Computed values

* pyrochlore Mn2O7Y2, under biaxial strain of +1.5% in the (001) plane: PBEsol D_calc 5.447 g/cm3, average nearest-neighbor distance 1.978 Å, shortest Y–neighbor distance in the first coordination shell 2.147 Å, longest Y–neighbour distance in the first coordination sphere 2.147 Å, strain perpendicular to the (001) plane -1.142 %